Computed values

an isolated neutral Mn–Ta atom pair (lowest-lying state found, central collision (b = 0), energy in the centre-of-mass frame) was studied in scalar-relativistic CCSD(T) (remark: not checked against measurements; lacks spin-orbit coupling, which matters here; less sure, as one determinant describes the pair poorly), where its closest-approach distance at 1 eV equals 1.620 Å, its closest-approach distance at 10 eV equals 1.401 Å, its closest-approach distance at 30 eV equals 1.240 Å and its closest-approach distance at 100 eV equals 1.031 Å.
The recoil ejection of SiF2 from the surface of α-quartz SiO2(0001) with 9.7 F per nm² (kick along the outward normal to the group SiF2 as a whole, which has 2 Si-O bonds to the surface and whose Si lies 1.29 Å below the highest atom, 1.44 nm² cell at 0 K) was studied in r2SCAN molecular dynamics (remark: not checked against measurements), where its outward translational energy of desorbed SiF2O (estimated, 18.81 eV recoil) equals 0.74 eV.
Within r2SCAN on r2SCAN+rVV10 geometries, a Mo atom (in ClMoO2; bonded to 2 O and Cl, and to O of the surface) of reacted MoO2Cl2 (split into ClMoO2 (on O) and Cl (on Ga)) on OH-terminated amorphous InGaZnO4 (6.9 OH nm⁻²) (coverage = 0.86/nm2) (remark: one small patch, and a learned potential made the glass; the surface is metastable, as it has a lower form; other products may be lower) is found to have a Mo Bader charge (ground state) of 2.56 e.
A Ga atom (bonded to 4 O; 2.78 Å from the defect) at interstitial H (charge -1; as H on metal; nearest metals Zn at 1.6 Å, Zn at 1.7 Å, Ga at 2.8 Å, Zn at 3.3 Å and Ga at 3.3 Å) in amorphous oxide with a metal composition of In:Ga:Zn = 2:1:2 was studied in HSE06 on r2SCAN geometries (remark: such values missed their lab check; a learned potential made the glass; usually not the lowest form at this charge), where its C_Q(⁷¹Ga) equals 11.9 MHz.
tetragonal P42/nmc Hf0.5Zr0.5O2 co-doped with Al on 3.12% of cation sites and F on 1.56% of anion sites (relaxed lattice parameters and positions (zero stress), one Zr16Hf15AlO63F SQS, no configurational averaging) was studied in HSE06 (remark: not checked against measurements; the tetragonal cell is distorted, and is tetragonal only on average), where its shortest pseudocubic lattice parameter equals 5.072 Å, its second-longest pseudocubic lattice parameter equals 5.088 Å and its longest edge of the pseudocubic cell equals 5.218 Å.
TaNi2Te2 in Pnma, #62 (r2SCAN-relaxed structure, b < a < c) was studied in r²SCAN (remark: without dispersion, so weakly bound layers or chains may lie too far apart), where its ballistic-limit conductance per cross-sectional area, current crossing the (111) plane equals 0.404 ×10¹⁵ S/m².
Within harmonic transition-state theory on rev-vdW-DF2, the elementary step Al(C2H5)3I(ads) + Cu(ads) → Al(C2H5)2I(ads) + Cu(C2H5)(ads) on θ-CuAl2(001) with Al termination (remark: this method missed its lab check on barriers; the saddle is only one stage's, and another may be higher; DFT didn't follow the whole path; further bonds break past the saddle) is found to have a log10 kb (s⁻¹ per site, unit coverages) at 300 °C of 2.3.
Within rev-vdW-DF2//r2SCAN+rVV10, the reaction Hf(NMe2)4 → Hf(NMe2)3* + NMe2* (Hf(NMe2)4 = tetrakis(dimethylamido)hafnium) at a full inhibitor layer of acetylacetone (enol) (bound by Hacac → C5H7O2* + H*; 2.6 per nm²) on clean (001) surface of C54-TiSi2 (surface cell area 1.57 nm²) (remark: not checked against measurements; the slab has a lower form) is found to have an energy change of reaction from isolated reactants to adsorbed products of 2.44 eV.
Within RPBE, substitutional Ta on the Al site at the Σ3 (112)[1-10] symmetric tilt grain boundary of CsCl-type RuAl (0.87 nm² per solute atom) (remark: not checked against measurements) is found to have a solute-induced change in the work of separation per solute atom in the Rice-Wang model, solute staying where cleavage leaves it (negative = embrittling) of 0.74 eV.
Within r2SCAN+rVV10, a wurtzite-type ZnO(0001) capacitor with N-terminated TaN(111) electrodes at zero bias (thickness 8 cation planes, B1-TaN strained in plane to the ferroelectric, atomically sharp interfaces, monodomain) (remark: not checked against measurements; an electrode reconstructed; sensitive to the k-mesh; carriers spilled into the film in r2SCAN+rVV10, so barriers and fields reflect a pinned band edge, not the interface) is found to have an electric displacement at the centre of the film of 88.5 μC/cm2.
Mg-W co-doped wurtzite GaN with 25% Mg and 8.33% W on the cation sites (cell and ions relaxed to zero stress, one Ga32Mg12W4N48 SQS cell, single ferroelectric domain) was studied in PBEsol (remark: not checked against measurements), where its stiffness tensor element c11 equals 257 GPa, its stiffness tensor element c12 equals 108 GPa, its stiffness tensor element c13 equals 89 GPa, its stiffness tensor element c33 equals 257 GPa and its stiffness tensor element c44 equals 69 GPa.
Within RPBE//rev-vdW-DF2, atomic H adsorbed on Ru(0001) precovered with 1.9 dmbd per nm² (1.59 nm² cell, dmbd: 2,3-dimethylbutadiene) (remark: the same calculation in rev-vdW-DF2 missed its lab check on clean surfaces; the clean surface's cell may differ in width) is found to have a coverage-induced change in adsorption energy from the clean surface (positive if weaker) of 0.05 eV.